Simulation summary

Compound & Symmetry & System & Functional & Remark & Result & expt. \\
\hline
Sr2Mg2Zn3AgSi4 & Cm & - & PET-MAD-S 1.6 (machine-learned potential) & - & compression modulus 59 GPa & - \\
ordered Sc0.5In0.5N & R-3m & ε_biax = +1.5% in the (0001) plane & r²SCAN & - & volume 12.3 Å³/atom & - \\
CuBiOTe & P4/nmm & - & r²SCAN & - & volume 19.5 Å³/atom & - \\
zincblende GaSb & F-43m & pressure: 3 GPa & GGA-PBEsol & - & compression modulus 67 GPa & GaSb (zincblende, F-43m) at ambient pressure: bulk modulus 57 GPa \\
Pb2Nb2O7 & Cmc2_1 & - & HSE & doubtful: two programs disagree under PBEsol & unit-cell edge length b 27.09 Å & - \\
CdNiSnSe4 & I-4 & - & r²SCAN & not the ground state & highest spin magnetic moment among all atomic sites 1.284 μB & - \\
TiSe2 & P63mc & -0.8% biaxial strain in the (0001) plane & r2SCAN+D3(BJ) & - & lowest zone-centre optic mode frequency (negative when imaginary) 22.56 cm-1 & - \\
Mo2H & I4_1/amd & - & DFT-LDA & - & theoretical band gap 0.00 eV & - \\
AlB2N3 & P3m1 & at 3 GPa & HSE06+BSE & - & 589 nm refractive index with excitonic contributions included 2.203 & - \\
CaScSb & P4/nmm & - & HSE12s & - & DOS near E_F (about ±0.2 eV) 0.427 states/eV per atom & - \\
PF3 & Ama2 & - & r2SCAN+D3(BJ) & doubtful & volume 17.2 Å³/atom & - \\
CuRh2Al & Fm-3m & - & HSE & - & formation energy per atom -0.68 eV atom⁻¹ & - \\